Simulation summary

LAK run on BaMnWO6 (No. 149), uniaxial strain ε = +2% along [11-20] finished: largest spin moment on one atom = 2.898 μB
LDA run on MgSc2Se2Te2 (P1) finished: electron effective mass = 1.49 m_e
HSE06 run on RhPt2Sn2 (No. 164) finished: density of states within about 0.2 eV of the Fermi level = 0.463 states/eV per atom
HSE06+D3(BJ) run on TiPt2S2Se4 (No. 156), (0001)-plane biaxial strain: -1.5% finished: calculated band gap = 0.0 eV
HSE06+D3 run on Hg3Ga3Te2SeI3 (No. 157) finished: lowest optical phonon at the zone centre (negative if imaginary) = 31.74 cm⁻¹
r2SCAN run on ScKTe2 (No. 164) finished: formation energy = -1.5 eV/atom
SCAN0 run on SrCdO2 (No. 166) finished: calculated smallest direct gap = 4.621 eV
r2SCAN+rVV10 run on MnCu4In (F-43m), +3% uniaxial strain along [110] finished: magnetic moment = 0.7 μB/atom
PET-OMat-S (machine-learned potential) run on TaWV2C4 (P2/m) finished: bulk modulus = 297 GPa
MACE-MPA-0 (machine-learned potential) run on YAl2 (No. 191), (0001)-plane biaxial strain: -2% (remark: without LO-TO splitting) finished: highest zone-center phonon = 381 cm-1
PBEsol run on Mg2HgZn2Te5 (No. 160) finished: electron effective mass = 0.07 m_e
PBEsol run on B5PAs2Sb2 (No. 44) finished: hole mass (harmonic mean over directions) = 0.235 m_e, shear modulus (Hill average) = 113.1 GPa, Young's modulus (Hill average) = 262.6 GPa, Poisson's ratio (Hill average) = 0.161, Vickers hardness (empirical estimate) = 17.07 GPa
PET-OMat-S (machine-learned potential) run on Sr2Au3Ge (No. 166) (remark: without LO-TO splitting) finished: highest zone-center phonon = 137 cm-1
HSE06 run on CaSe2 (C2/c) finished: volume = 26 Å³/atom
PET-OMAD-S (machine-learned potential) run on α-B (R-3m), at 7.5 GPa finished: bulk modulus = 216 GPa [lab value: B (phase not stated) at ambient pressure: bulk modulus 178 GPa]
r2SCAN+rVV10 run on AgCr2BiCl8 (No. 97) (remark: not the ground state; doubtful) finished: hole mass (harmonic mean over directions) = 3.962 m_e